Computed values

(111)-cut slab of r-phase (R3) HfO2 with 5 cationic layers and vacuum on both sides, orientation given for a 5.1 × 5.1 × 5.1 Å bulk cell, fluorine added as F⁻ to the positive face and substituted for oxygen on the negative face, 1 per face per 44 Å² cell / one-shot HSE06 on r2SCAN+rVV10 orbitals and geometries (remark: this method missed its lab check; it may have no barrier to the lower form; only metastable; the k-mesh can miss a band edge) / ionization energy from the bulk VBM at the positive polar surface 8.70 eV / ionization energy from the bulk VBM at the negative polar surface 8.15 eV
unsupported (001) nanosheet comprising 7 cationic layers of t-Hf0.5Zr0.5O2 (P42/nmc), indexed with a = 3.6 Å, b = 3.6 Å, c = 5.2 Å, alternating Hf/Zr layers, no adsorbates / HSE06 on r2SCAN+rVV10 geometries (remark: not checked against measurements; the k-mesh can miss a band edge) / IP (average of both sides) 8.34 eV / Eea averaged over the two sides 3.16 eV / calculated bandgap energy (counting any surface states) 5.18 eV